Simulation summary

SnBiSbTe4 (R3m); rev-vdW-DF2; atomic volume 33.6 A^3/atom
BiSb3Te6, neutral Sb vacancy (site 2 of 3) in a sheet, 20-atom cell; HSE06 (remark: doubtful); WF 5.36 eV
AlB3N4, two-dimensional crystal; TPSS (remark: doubtful: the cell and its end members may not have kept one structure); ΔE_mix vs. isostructural 2D BN and 2D AlN 264.6 meV per atom
Na2Li4CdCl8 (I4/mmm); SevenNet-0+D3(BJ) (machine-learned potential); Hill-averaged shear modulus GH 16.53 GPa; polycrystalline Young's modulus (Hill) 41.80 GPa; highest Γ-point phonon frequency of the simulation cell 296.5 1/cm; isotropic Poisson ratio (VRH) 0.264; vL (polycrystal) 4.404 km s⁻¹; vt (polycrystal) 2.494 km s⁻¹